Calculated properties

methylated a-SiO2 (SiOCH model) with 2.8 Si-CH3 and 1.4 OH per nm², reaction O-H* + Ru(cymene)(chd) → O-Ru(chd)(cymene·H)* (Ru(cymene)(chd) = (1,3-cyclohexadiene)(p-cymene)ruthenium) at a full inhibitor layer of bis(dimethylamino)dimethylsilane (bound by SiMe2(NMe2)2 + H* → SiC4H12N* + C2H7N; 0.7 per nm²), 1.45 nm² cell / ωB97M-V//r²SCAN+rVV10 (remark: not checked against measurements; an unconfirmed saddle; one patch of a glass that a learned potential made; the slab may have a lower form) / transition-state energy (relative to the separated reactants): 1.25 eV / activation barrier (from the adsorbed state): 2.23 eV / shift of the transition-state energy by the inhibitor (inhibited less uninhibited surface, each at its best site): 0.21 eV